Simulation summary

amorphous Al2O3 film surface with an areal OH density of 7.2/nm², Ge2H6 adsorbed, surface cell area 1.11 nm² by rev-vdW-DF2//r2SCAN+rVV10 (remark: not checked against measurements; includes a surface proton's move; one patch of a glass that a learned potential made; the slab has a lower form) => molecular ΔE_ads (negative for binding) -0.52 eV
CuAu-I ordered InGaAs2 in P-4m2, no. 115, H_i-H_i associate, ordered alloy, ground-state structure in each charge state by HSE06 hybrid DFT (remark: not checked against measurements) => defect relaxation volume for q = 0 6.0 Å^3, dE_f/dε for biaxial strain in the (001) plane, tension positive, q = 0 -22 meV/%, formation-energy slope versus tensile strain under uniaxial stress along [100] of the tetragonal cell, q = 0 -11 meV/%
isolated Cu⁰–Br⁰ atom pair, head-on impact, CM-frame energies, lowest electronic state obtained by scalar-relativistic ωB97M-V (remark: not checked against measurements) => internuclear separation at closest approach for E = 1 eV 1.650 angstrom, internuclear separation at closest approach for E = 3 eV 1.582 angstrom, internuclear separation at closest approach for E = 10 eV 1.438 angstrom, internuclear separation at closest approach for E = 30 eV 1.244 angstrom, internuclear separation at closest approach for E = 100 eV 1.002 angstrom, internuclear separation at closest approach for E = 300 eV 0.797 angstrom
single Ir adatom at a B-type step on Ir(111) with In in every other edge site by transition-state theory on r2SCAN+rVV10 (remark: this method missed its lab check on barriers; the adatom is metastable, as it's lower once it enters or rearranges the surface; the added element's arrangement is assumed; the prefactor is assumed, and may be tenfold off) => Γ_ex per path for step descent at 25 °C 5.4e+06 s⁻¹, Γ_ex per path for step descent at 100 °C 7.1e+07 s⁻¹, Γ_ex per path for step descent at 250 °C 1.4e+09 s⁻¹, Γ_ex per path for step descent at 400 °C 7e+09 s⁻¹
added Ca atom in a-SiCN:H (H content 39 at.%), net charge +1, Fermi energy at midgap, cell average over ground-state sites by r2SCAN+rVV10 on r2SCAN geometries (remark: not checked against measurements; the glass is a bond-switching model; charge or spin leaves the guest in some cells; the glass settled further in some cells) => formation energy in the Ca-rich limit (bulk Ca reference) -0.05 eV, E_sol vs. isolated Ca atom -2.28 eV
aqueous Si–C hydrolysis by H2O in SiC or SiCO modeled as a SiF3-CH2CH2SiH3 cluster, competing associative path, not the lowest found, 3 extra explicit waters, pure water by ωB97M-V/SMD//B3LYP-D4 (remark: this method missed its lab check) => Gibbs free energy barrier at 25 °C (largest rise from the reactants or any preceding minimum) 148.5 kJ mol⁻¹
monoclinic HfO2, Os_Hf, lowest-energy configuration for each charge state by HSE06 hybrid DFT (remark: the supercell may bias an open shell's anisotropy; not checked against measurements) => gradient of formation energy against tensile biaxial strain, (001) plane, charge -1, p-type limit (E_F at VBM) 10 meV/%, strain coefficient of the formation energy for uniaxial stress along [100], tension positive, charge state q = -1, E_F = VBM -49 meV/%
hydroxylated α-cristobalite SiO2(101) with 4.9 single silanols per nm², reaction O-Hf(C5H5)(NMe2)2* + H2O2 → O-Hf(C5H5)(NMe2)(OOH)* + HNMe2 (co-reactant's ligand exchange; following O-H* + HfCp(NMe2)3 → O-Hf(C5H5)(NMe2)2* + HNMe2; the grafted Hf is bonded to one O of the surface), 1.63 nm² supercell by transition-state theory on rev-vdW-DF2//r2SCAN+rVV10 (remark: r2SCAN+rVV10 missed its lab check on barriers; a barrierless path may exist) => log10 k_ads→TS (k in s⁻¹) at 300 °C 9.4, log10 k_ads→TS (k in s⁻¹) at 400 °C 9.8